1. Ag6SnBi in P-6m2: r²SCAN volume per atom 19.7 Å³/atom
2. Y3NiPt2Sn3 in P-62m: r²SCAN yttrium 4d occupation number per atom 2.1, Y 4d-band center vs. EF (occupied states) -2.79 eV, nickel 3d occupation number per atom 8.9, Ni 3d-band center vs. EF (occupied states) -2.11 eV, platinum 5d occupation number per atom 9.0, Pt 5d-band center vs. EF (occupied states) -3.58 eV